{"formula": "ordered Hf0.5Zr1.5Ag", "sg": "P4mm", "xc": "r2SCAN", "remark": "without LO-TO splitting", "top zone-centre optical mode [1/cm]": 205}